With rev-vdW-DF2, we obtain for the reaction Al(CH3)BrCl* → Al(CH3)Cl* + Br* on Al-terminated Al3Ti(110) (remark: this method missed its lab check; the top lies below the separated reactants or products) an activation barrier from the adsorbed reactant of 0.13 eV and an energy of the transition state relative to the gas-phase reactant of -1.69 eV.
Calculations on wurtzite AlN with Zn on 16.7% of the cation sites and Si on 16.7% of the cation sites (stress-free, one quasi-random Al32Zn8Si8N48 cell, single domain) with r²SCAN+rVV10 (remark: not checked against measurements) yield a piezoelectric constant e33 of 1.19 C/m², a piezoelectric constant e31 of -0.52 C/m², a piezoelectric constant e15 of -0.31 C/m² and a piezoelectric constant e31,f of a clamped film of -0.85 C/m².